First-principles data

We ran MS1 on S substituting for C (next to 2 Hf and 4 Ta) in HfTa4C5 in I4/m (1 in 15) and found that its electronic DOS in a window of about ±0.4 eV centered on the Fermi energy is 0.315 states/eV per atom. We ran r²SCAN on a neutral N monovacancy (site 2 of 7) in Y3Sc2In2N7 in #44 (28-atom supercell, referenced to the pure elements) and found that its formation energy is 2.7 eV. When Hf4Ti2SiGe3 in #38 is calculated with HSE, the electronic DOS in a window of about ±0.4 eV centered on the Fermi energy is 0.558 states/eV per atom and the ΔE_mix vs. P4/mbm Hf2TiSi2 and P4/mbm Hf2TiGe2 is 0.804 meV per atom. We ran MEAM (force field) on CrCo3 in #139 and found that its arithmetic mean of the Voigt and Reuss shear moduli is 63.60 GPa, its modulus of elasticity (Hill average) is 172.0 GPa, its elastic modulus C11 is 263.5 GPa, its elastic modulus C12 is 156.1 GPa, its elastic modulus C13 is 162.1 GPa and its elastic modulus C33 is 257.3 GPa. We ran r2SCAN+SOC on MgZnIn in P-6m2 and found that its atomic volume is 20 A^3/atom. When the Hf4AlC2Se(11-20) surface in #187 (8.3 Å thin film) is calculated with LDA, the electron work function is 3.7 eV. We ran PET-MAD-S 1.6 (machine-learned potential) on TiNb2Ru3 in #123 and found that its atomic volume is 16 A^3/atom. When the (110) surface of Mg5AgIn4 in P4/mmm (4.6 Å film) is calculated with HSEsol, the computed energy band gap is 0.0 eV. When a substitutional Cd impurity at the Ta site in tantalum arsenide (TaAs) in #109 (x_Cd = 10%) is calculated with HSE, the computed energy of the lowest unoccupied state relative to the highest occupied state is 0.000 eV. When a substitutional Si impurity at the Al site (9-fold site) in RuAl3 in #136 (1 out of 24) is calculated with BEEF-vdW (remark: doubtful: the moment doesn't fit the electron count, so bands are partly filled on this k-mesh), the total spin magnetic moment of the cell is 0.611 μ_B and the maximum local spin moment is 0.066 μ_B. We ran vdW-DF-cx on Ti2MoGa2 in #127 (remark: doubtful: it includes the strain energy of another functional's geometry) and found that its formation energy from the elements is -0.4 eV atom⁻¹. We ran LDA on Y2SeSTe in #44 and found that its computed energy band gap is 1.3 eV. We ran r²SCAN on the Ra2SrPtO6(110) surface in #225 (9.1 Å thin film) and found that its surface energy σ is 1.0 J m⁻². When the Co4Pt4Ni(110) surface in #139 (11.2 Å thin film) is calculated with HSE, the computed energy band gap is 0.0 eV. When a neutral Ag-on-Ni antisite in NiAgAl3 in #156 (45-site supercell) is calculated with optB88-vdW, the electronic DOS in a window of about ±0.4 eV centered on the Fermi energy is 0.231 states/eV per atom. When CaCuSb in #194 is calculated with r2SCAN+SOC, the electronic DOS in a window of about ±0.2 eV centered on the Fermi energy is 0.158 states/eV per atom.